Computed values

δ-TiH2 (No. 225), neutral V_H, hydrogen-rich, 48 atoms/cell | DFT (LDA) (remark: doubtful: it includes the strain energy of another functional's geometry) | formation energy 1.27 eV
tetragonal Nb5CN4 (No. 87), neutral O_i, 30-atom supercell, referenced to the pure elements | MACE-MPA-0 (machine-learned potential) | formation energy 1.02 eV